formula  system  functional  remark  result
aqueous cleavage of the Si-H bond of SiH-H on an edge of a ten-atom cage cut from silicon and capped with H, as on a (100) face (a cluster model of silicon) by HF with H3O⁺  3 further explicit waters, etchant at 1 mol/L, its parts already together, direct path with no adduct  ωB97M-V/SMD//B3LYP-D4  this method missed its lab check; the change with temperature is unreliable  activation free energy at 80 °C (largest rise from the reactants or any earlier minimum) 109.3 kJ mol⁻¹; log10(k_Eyring/s⁻¹) per bond at 80 °C with 1 mol/L pre-associated etchant -3.3
gaseous SiEtF  name: ethylfluorosilicon  binary-encounter-Bethe (BEB) theory on Hartree-Fock orbitals with an ωB97M-V threshold  this method missed its lab check  σ_max (total electron-impact ionization) 9.48 Å²